- SrMg5P4 [P-3m1]: SevenNet-0+D3(BJ) (machine-learned potential) E_f -0.8 eV atom⁻¹
- GaCuV2 [P4/mmm, no. 123]: rMS-RPBEl E_f -0.2 eV atom⁻¹
- SnSiAs2 [I-42d, no. 122]: GGA-PBEsol E_f 0.1 eV atom⁻¹
- Au2ThNa2Se4 [C2/m, no. 12]: GGA-PBEsol E_f -0.9 eV atom⁻¹
- InGa2NAs2 [Imm2]: r²SCAN E_f -0.2 eV atom⁻¹
- LuWN3 [Pm]: PET-MAD-S 1.6 (machine-learned potential) E_f -1.2 eV atom⁻¹
- InAl3N3As [Pm]: rMS-RPBEl E_f -0.6 eV atom⁻¹
- GeSi4C5 [P3m1, no. 156]: GGA-PBEsol E_f -0.1 eV atom⁻¹
- RuYK2O6 [Fm-3m, no. 225]: r2SCAN+rVV10 (remark: doubtful: it includes the strain energy of another functional's geometry) E_f -2.0 eV atom⁻¹
- TlAlMo2O8 (thallium aluminum molybdate) [P-3m1, no. 164]: HSE E_f -2.1 eV atom⁻¹
- Al2W3Ti3C4 [P3m1, no. 156]: TPSS E_f -0.6 eV atom⁻¹
- GaZn2AgBa [Imm2, no. 44]: GGA-PBEsol E_f -0.2 eV atom⁻¹
- TaRh2Al3 [P4/mmm]: SCAN (remark: doubtful: it includes the strain energy of another functional's geometry) E_f -1.0 eV atom⁻¹
- ZnPdZr4 [Cmmm, no. 65]: r²SCAN E_f -0.4 eV atom⁻¹
- MoZr2CN [C2, no. 5]: MACE-MPA-0 (machine-learned potential) E_f -0.8 eV atom⁻¹
- PdZr2Sb3 [P-4m2, no. 115]: optB88-vdW E_f -0.6 eV atom⁻¹
- Al2BP3 [I-4m2, no. 119]: WC (remark: doubtful: it includes the strain energy of another functional's geometry) E_f -0.3 eV atom⁻¹
- Pd2KH [Fd-3m, no. 227]: r²SCAN E_f -0.2 eV atom⁻¹
- PtSn2HfS8 [C2/m, no. 12]: r²SCAN E_f -0.8 eV atom⁻¹
- CsRb2KH4 [Cmmm]: GGA-PBEsol E_f -0.2 eV atom⁻¹
- SnZrBa2O6 [P4/mmm, no. 123]: r²SCAN E_f -3.0 eV atom⁻¹
- SnIn2Rh2 [P-3m1, no. 164]: r²SCAN E_f -0.5 eV atom⁻¹
- Ga7P2Bi4Sb [R3m, no. 160]: r2SCAN+rVV10 E_f -0.1 eV atom⁻¹
- Fe2MnSi3 [Cmmm, no. 65]: MS1 (remark: doubtful: it includes the strain energy of another functional's geometry) E_f -0.2 eV atom⁻¹
- TiRb2Br4Cl2 [I4/mmm, no. 139]: r2SCAN+rVV10 E_f -2.0 eV atom⁻¹
- Sn2Mn2Ba [I4/mmm, no. 139]: LDA (remark: doubtful: it includes the strain energy of another functional's geometry) E_f 0.0 eV atom⁻¹
- Sn2CdMgO6 [Pm, no. 6]: LDA E_f -1.8 eV atom⁻¹
- HfScN2 [P63/mmc, no. 194]: SCAN (remark: doubtful: it includes the strain energy of another functional's geometry) E_f -2.0 eV atom⁻¹
- Ti2PbO5 [Pmmn, no. 59]: WC E_f -2.8 eV atom⁻¹
- SnBaNa2Cl6 [R3, no. 146]: LDA E_f -1.9 eV atom⁻¹
- Zn4CdSSe4 [R3m, no. 160]: GGA-PBEsol E_f -0.7 eV atom⁻¹
- Ti6PtAl2 [P-62m]: GGA-PBEsol E_f -0.4 eV atom⁻¹